First-principles data

| Formula | Space group | Case | Theory | Remark | Result |
|---|---|---|---|---|---|
| OH-terminated SiO2(101) (α-cristobalite, single silanols, 4.9 OH nm⁻²) | - | etch step (*O)2Si(OH)2 + HF(g) → (*O)SiF(OH)2 + *OH (HF breaking the Si-O back bond; once the site has reacted with 1 H2O), simulation box with 1.63 nm² in-plane area | r2SCAN+rVV10 | not checked against measurements | adsorption energy E_ads before reaction (negative = exothermic) -0.68 eV; energy of reaction (infinitely separated reactants to product) -0.47 eV; relative energy of the product at the best site found (separated reactants as zero) -0.66 eV |
| bare Mo(110) | - | C atom (bonded to H and 2 C, and to Mo of the surface; C-C 1.43 to 1.45 Å, C-surface Mo 2.58 Å; one of 2 alike) of intact adsorbed benzotriazole, coverage 0.89 per nm² | r2SCAN on r2SCAN+rVV10 geometries | - | atoms-in-molecules (AIM) charge on C in the ground state -0.19 e; net Bader charge of the core-ionized carbon atom, core-hole charge included -1.25 e; Bader electron gain ΔN of the adsorbate in response to core ionization (overestimates the transferred charge) 0.85; spread of initial-state C 1s binding-energy shifts over like sites (maximum minus minimum) 0.25 eV |
| vdW heterobilayer (top layer HfS2, bottom layer GaS, parallel alignment, AbbA BcA stacking) | - | stacking notation starts at the bottom, capitals mark anions, common in-plane lattice imposed on the layers | rev-vdW-DF2 | not checked against measurements | dipole potential step (upper vacuum relative to lower vacuum) -33.6 mV; interlayer shear mode (SM) frequency for rigid layers 15.8 1/cm; rigid-layer compressional mode frequency 31.8 1/cm |
| ZrCl4⁻ + C2H4⁺ ion-pair channel of gas-phase ZrCl4(C2H4) under electron impact | - | - | r2SCAN-D4//ωB97X-D3(BJ) | not checked against measurements | thermochemical threshold at 0 K 8.84 eV |
| Ir-site S at the [1-10] symmetric tilt Σ3 (111) grain boundary in CsCl-type IrAl | - | one impurity atom per 0.62 nm² | r²SCAN | not checked against measurements; the solute relaxes over 1 Å off that site | impurity segregation energy at the most favourable site with respect to a substitutional lattice site in bulk IrAl (negative = exothermic) -2.57 eV |
| Ru | P63/mmc | free-standing 1.71 nm thick (0001) film, 8 atomic layers, with 7.9 O atoms/nm² adsorbed in an ordered layer on the top face | RPBE on rescaled r2SCAN geometries | this method missed its lab check on elements' work functions | average work function of the top and bottom surfaces 5.18 eV |
| monoclinic HfO2 | P21/c | interstitial B, charge +2, spin 1/2, about C1 symmetry, nucleus: O with 4 Hf at 2.08 to 2.27 Å, 2.43 Å from the atom with the most spin | PBEsol on HSE06 geometries | this charge is never the stable one | isotropic ¹⁷O hyperfine constant A_iso -27.9 MHz; b(¹⁷O) in A∥ = a + 2b -7.24 MHz; ¹⁷O quadrupolar coupling constant CQ -1.20 MHz; site spin magnetisation (Voronoi-cell integration) 0.061 electrons |
| single gas-phase pair of neutral S and Ar atoms | - | in the lowest electronic state located | scalar-relativistic r2SCAN | - | HOMO eigenvalue at an interatomic distance of 2.8 Å -6.21 eV; HOMO eigenvalue at an interatomic distance of 3 Å -6.28 eV; HOMO eigenvalue at an interatomic distance of 3.25 Å -6.33 eV |
| three-coordinated Ge defect (2 × Ge, 1 × O neighbors) near the interface of Ge(001) with GeO2 | - | 0.9 Å into the Ge from interface 1, total charge +1, reaction: Ge-H + H in a bond of the channel → bare Ge + H2 | r2SCAN + harmonic transition-state theory | one path at one site in one model; more than one step, with one saddle converged; only H's modes are counted; no tunnelling; not checked against measurements | H/D KIE for the forward step at 125 °C 2.1; H/D KIE for the forward step at 400 °C 1.7; reverse H/D kinetic isotope effect at 125 °C 2.8; reverse H/D kinetic isotope effect at 400 °C 2.2 |
| electron-impact fragmentation of Co(O)H gas into the cation CoH⁺ and the atomic anion O⁻ | - | - | CCSD(T)//ωB97X-D3(BJ) | not checked against measurements; some of this molecule's thresholds have a large triples correction | thermochemical threshold at 0 K 10.79 eV |
| H interstitial near the Si(111) interface with SiO2 | - | 9.0 Å into Si from interface 2, 2 Si bonds at q = +1, 1 Si bonds at q = -1 | TASK | one site in one model; shallow levels aren't counted | stable charge state at the Si VBM 1 e; stable charge state at the Si CBM -1 e |
| gas-phase electron-impact dissociative ionization e + InCl3(AsH3) → InCl2(AsH3)⁺ + Cl + 2e | - | - | ωB97M-V//ωB97X-D3(BJ) | not checked against measurements | thermochemical threshold at 0 K 10.93 eV |
| gas-phase reaction Mg(NEt2)2 → Mg(NHEt)(NEt2) + C2H4 | - | - | PBE0-D3(BJ) | not checked against measurements | reaction enthalpy ΔHr at T = 298 K 99.8 kJ/mol; ΔS of reaction at T = 298 K and p = 1 bar 178 J/(mol K) |
| HF2⁻-induced Si–C bond scission in Si(OSiH3)3–CH3 (low-k OSG cluster model) in aqueous solution | - | extra explicit waters: 3, etchant: 1 M, mechanism: associative | PBE0-D3(BJ)/SMD//B3LYP-D4 | this method missed its lab check | Gibbs free energy of association of the separated reactants into the reactant complex at 25 °C 33.1 kJ/mol; Gibbs free energy of the first transition state (Si-F bond formation) relative to the separated reactants at 25 °C 70.9 kJ/mol; G_rel of the intermediate (adduct, 25 °C, separated reactants as reference) 60.7 kJ/mol; Gibbs energy of the Si–C cleavage/H-transfer transition state (TS2) at 25 °C measured from the reactants at infinite separation 167.3 kJ/mol; Gibbs free energy change from the separated reactants to the product complex at 25 °C -66.2 kJ/mol |
| otherwise H-passivated Si(110) surface | - | reaction Cl* + H* → HCl(g) (recombinative desorption) at two bonded surface atoms (Si-Cl and Ge-H), slab model with a 1.25 nm² lateral cell | rev-vdW-DF2//r2SCAN+rVV10 | not checked against measurements | overall reaction energy, products separated 2.36 eV; ΔE_rxn (adsorbed products, before desorption) 2.11 eV; desorption energy of the gaseous product 0.25 eV |
| aqueous cleavage of the Si-O bond of Si(OH)3-OPO(OH)2 (a cluster model of phosphosilicate glass) by water (helped by H3PO4) | - | extra explicit waters: 3, etchant: 1 M, mechanism: associative | PBE0-D3(BJ)/SMD//B3LYP-D4 | this method missed its lab check | Gibbs free energy of activation ΔG‡ at 25 °C for the greatest climb from the reactants or any previously reached minimum 53.8 kJ/mol; decadic logarithm of the Eyring–Polanyi rate per bond in s⁻¹ at 25 °C with etchant at 1 mol dm⁻³ 3.4 |